First-principles data

Crystal	Symmetry	Method	V/N [Å³ per atom]
Ce2ScB5	Pmma, No. 51	DFT-PBE	13
FeRhPtCu	F-43m, No. 216	DFT-r2SCAN	13